First-principles data

| Crystal | Case | Theory | Remark | Trap energy ET − EV for the +2/+1 transition, with EV of 4H-SiC [eV] |
|---|---|---|---|---|
| C_Si–F complex near the interface between SiO2 and the polar faces of 4H-SiC | 3.2 Å from the SiO2/4H-SiC(0001) Si-face interface (interface 1), on the 4H-SiC side | TASK | one site in one model; a metastable level in HSE06; includes a wider rearrangement of the stack; its depth differs with its charge; the same calculation in HSE06 missed its lab check | 0.14 |